1. NbMo2RuN4 [P3m1], neutral Ru_Mo (site 2 of 2), 32-atom cell: optB88-vdW density of states within about 0.4 eV of the Fermi level 0.537 states/eV per atom
2. BaPd2Au4 [I4/mmm]: OFR2 (remark: doubtful: the k-mesh, or the interpolation on it, may be too coarse) density of states within about 0.4 eV of the Fermi level 0.399 states/eV per atom
3. CuAl3 [P-3m1], In substituting for Al (site 5 of 7), 8.33% In: r²SCAN+SOC density of states within about 0.4 eV of the Fermi level 0.335 states/eV per atom
4. Ti6C3SO [C2]: BLYP density of states within about 0.4 eV of the Fermi level 0.509 states/eV per atom, energy of mixing from Ti6C3O2 and Ti6C3S2 in the C2/m structure 59.02 meV/atom